Calculated properties

At the hybrid DFT (HSE06) level, interstitial B in monoclinic HfO2 (space group P21/c) (net spin 0 μB at charge +1 and 1 μB at charge 0) (remark: one charge is never the lowest (negative U); the host also self-traps holes; such energies were too low in their lab check) shows a vertical emission energy for radiative hole capture at charge state 0 of 3.61 eV.